Simulation summary

formula; space group; system; functional; remark; result; lab value
PbSnSTe; R3m; Ga substituting for Pb, 25% Ga; AM05; doubtful; "net spin moment of the cell 0.365 μB; largest spin moment on one atom 0.080 μB"; -
CsCl-type rubidium iodide (110); No. 221; d_slab = 18.5 Å; PBEsol+D3; -; electron affinity 1.45 eV; RbI (Fm-3m): electron affinity = 1.1 eV
ordered GaTe0.25S0.25Se0.5; No. 156; -; PBE+D3(BJ); -; formation energy -0.50 eV per atom; -
BrC2Y3; No. 164; -; DFT (LDA); -; volume 18.3 Å³ per atom; -
CsInI2 (cesium indium iodide); No. 164; (10-10) face, d_slab = 9.0 Å; DFT (PBE); -; electron affinity 2.59 eV; -
aluminum antimonide; No. 156; neutral Al-site vacancy, +1% biaxial (0001) strain, 36-atom supercell, Al-rich conditions; DFT (PBE); -; formation energy 2.54 eV; -
ordered Mg0.25Cd0.5Zn0.25O; No. 6; neutral Zn antisite on the Cd site (site 1 of 2), 32-atom host supercell; GLLB-SC; -; "theoretical widest gap near the Fermi level 2.147 eV; theoretical gap between filled and empty levels 2.147 eV"; -
ordered SbSBr0.5I0.5; No. 31; two-dimensional (2D) nanosheet, layer count 2; DFT (LDA); -; ionization potential 5.87 eV; -
3R-molybdenum disulfide; -; two-dimensional (2D) nanosheet, layer count 2; rev-vdW-DF2; doubtful; electron affinity 4.47 eV; MoS2 (P63/mmc): electron affinity = 4 eV
chalcopyrite copper aluminum disulfide (110); -; d_slab = 7.5 Å; r2SCAN+D3(BJ); -; ionization potential 5.67 eV; -
ThSi2-type barium digermanide (110); -; d_slab = 6.7 Å; DFT (PBEsol); -; surface energy 0.59 J/m²; -
ordered Ta0.5Nb0.5Ru (110); No. 123; d_slab = 8.6 Å; DFT (LDA); -; density of states within about 0.2 eV of the Fermi level 0.964 states/eV per atom; -
germanium selenide; -; neutral Se-site vacancy in a sheet, 36-atom host supercell; hybrid DFT (HSE06); -; "theoretical widest gap near the Fermi level 1.185 eV; theoretical gap between filled and empty levels 1.185 eV"; -
Cr5NbC6 (chromium niobium carbide); No. 47; -; rSCAN; doubtful; net magnetic moment 0.81 μB per atom; -
ordered Mg0.125Cd0.125Zn0.75O; No. 8; -; HSE06@PBE; -; theoretical band gap 2.41 eV; -
hexagonal-diamond Ge; P63/mmc; (0001) surface, 6.7 Å film, hydrogen-capped; hybrid DFT (HSE06); -; theoretical smallest direct gap 1.078 eV; -
NaLi2Cu3Cl6 (sodium lithium copper chloride); No. 157; -; hybrid DFT (HSE06); -; theoretical band gap 3.11 eV; -
titanium orthosilicate; No. 4; -; MACE-MPA-0 (machine-learned potential); -; volume 20.8 Å³ per atom; -
calcium selenite (110); No. 62; d_slab = 5.2 Å; DFT (PBE); -; electron affinity 1.79 eV; -
ordered Ba0.75Ca0.25FCl; No. 107; neutral Ba-site vacancy (site 1 of 2), 24-site supercell, all Δμ = 0 relative to the elemental phases; WC; doubtful: it includes the strain energy of another functional's geometry; formation energy 8.93 eV; -
TaVN2 (tantalum vanadium nitride); No. 187; (11-20) face, d_slab = 5.7 Å; DFT (PBEsol); -; net magnetic moment 0.15 μB per atom; -
ordered BaZr0.5Ti0.5O3; No. 225; -; DFT (PBEsol); -; static dielectric constant 101.9; -
ZrSn2; Fddd; (010) surface, 9.7 Å film; DFT (PBE); -; "mean distance to the nearest neighbour 2.954 Å; distance between the film's outermost nuclei 8.539 Å; shortest distance between two atoms 2.908 Å"; -
monoclinic silver carbonate (001); -; d_slab = 9.8 Å; DFT (PBEsol); -; surface energy 0.35 J/m²; -
ordered Ba0.5Sr0.5TiO3; No. 38; N atom occupying an O lattice site (site 2 of 4), doped with 16.7% nitrogen; PBE+U; -; "net spin moment of the cell 1 μB; largest spin moment on one atom 0.481 μB"; -
ordered Mg0.375Zn0.625O; No. 8; neutral O-site vacancy (site 4 of 6), 32-site supercell, all Δμ = 0 relative to the elemental phases; DFT (r2SCAN); -; formation energy 4.23 eV; -
NaAuSe (sodium gold selenide); No. 194; (11-20) face, d_slab = 4.4 Å; DFT (PBEsol); -; electron affinity 3.14 eV; -
Hf4TaS6Te4; P-3m1; -; rev-vdW-DF2; -; density of states within about 0.4 eV of the Fermi level 0.329 states/eV per atom; -
indium nitride (11-20); -; d_slab = 7.1 Å; DFT (PBE); -; ionization potential 5.35 eV; -
RuNiSi4 (ruthenium nickel silicide); No. 123; -; MACE-MPA-0 (machine-learned potential); doubtful: it relaxed to a cell whose proportions differ from the given one's by over 8%; volume 14.4 Å³ per atom; -
Ni3Ga4; C2/m; -; DFT (PBEsol); -; density of states within about 0.2 eV of the Fermi level 0.464 states/eV per atom; -
C11b NbSi2; I4/mmm; neutral Nb vacancy, 27-atom cell; DFT (PBEsol); -; density of states within about 0.4 eV of the Fermi level 0.450 states/eV per atom; -